Simulation summary

Formula, System, Functional, Remark, "Film thickness from the topmost atom of the uncoated substrate to the topmost atom of the monolayer, ignoring hydrogen [Å]"
Au(111) (clean surface), "ordered monolayer of the thiol C18H38S (R-SH → RS* + ½ H2, R = octadecyl), surface density 4.58 molecules per nm², 1 in each cell", rev-vdW-DF2, this kind of calculation missed its lab check; without the metal adatoms that real thiolates bind; without the herringbone reconstruction, 20.5
Mo(110) (clean surface), "ordered monolayer of the amine C12H27N (R-NH2 → RNH2*, R = dodecyl), surface density 4.09 molecules per nm², 2 in each cell", rev-vdW-DF2, this kind of calculation missed its lab check, 12.8
Cu(111) (clean surface), "ordered monolayer of the phosphonic acid C12H24F3O3P (R-PO(OH)2 → RPO3H* + ½ H2, R = 12,12,12-trifluorododecyl), surface density 3.64 molecules per nm², 1 in each cell", rev-vdW-DF2, this kind of calculation missed its lab check, 13.7